Task: estimate the DFT-PBEsol result for the (100) surface of Na3VO4 (I-42m) (12.5 Å film).
Answer: surface energy 0.77 J/m²